When HfSi2O6 [C222] (at 10 GPa) is calculated with mBJ, the conduction-band effective mass is 1.69 m_e. When Cs3MoO3H3 [R3, #146] (uniaxial [1-100] strain of -1%) is calculated with HSE06, the conduction-band effective mass is 1.01 m_e. When double perovskite Ba2YSbO6 ([110], [001] shear strain component = +6.75%) is calculated with mBJ (remark: doubtful), the conduction-band effective mass is 0.54 m_e. When Sr3MoO6 [P21/c, #14] (biaxially strained by +2% in the (100) plane, cell otherwise fixed) is calculated with PBEsol, the conduction-band effective mass is 0.98 m_e. We ran r2SCAN on α-UH2O4 (+2% (100) biaxial strain) and found that its conduction-band effective mass is 4.52 m_e. We ran PBEsol on Sr2CuGaO3S [P4/nmm, #129] ([001], [110] shear strain component = +1.8%) and found that its conduction-band effective mass is 0.26 m_e. We ran PBEsol on Mg2ZnO3 [I4/mmm, #139] (-1% (100) biaxial strain) and found that its conduction-band effective mass is 0.29 m_e. We ran r2SCAN+D3(BJ) on C6H6N2O2Te [P-1, #2] (pressurized to 2 GPa) (remark: doubtful) and found that its conduction-band effective mass is 2.42 m_e.